Simulation summary

Q: What does vdW-DF-cx give for HfCdZn (P4/nmm, #129)?
A: The V/N is 18.4 A^3/atom.

Q: What does TASK give for Pb2MgSnSe4 (P2/m)?
A: The theoretical band gap is 0.58 eV.

Task: estimate the GLLB-SC result for AlB₂N₃ (I-4m2, #119) (+0.5% biaxial strain in the (001) plane).
Answer: theoretical min. direct gap 5.789 eV

Task: estimate the DFT-PBEsol result for Li2SnGeAs2 (P1).
Answer: heat of formation -0.24 eV atom⁻¹